First-principles data

Crystal & Space group & Theory & Result \\
\hline
AlIn2NP2 & #156 & DFT (PBEsol) & average volume per atom 20.3 Å3/atom \\
Zr2CSi & #166 & PET-OMat-S (machine-learned potential) & average volume per atom 16.3 Å3/atom \\
Ni2PdCo & #139 & DFT (PBE) & density of states within about 0.2 eV of the Fermi energy 1.339 states/eV per atom; average vF 2.525 10⁵ m/s; spin polarisation near the Fermi level -75.85 %; largest local spin magnetic moment μ_spin 1.868 μB; direction-averaged Drude plasma frequency 5.976 eV; basal-plane Drude plasma energy ħω_p 6.122 eV \\
ordered Sr0.5Ca0.5Cd2Bi2 & #10 & PW91 & computed Eg 0.00 eV \\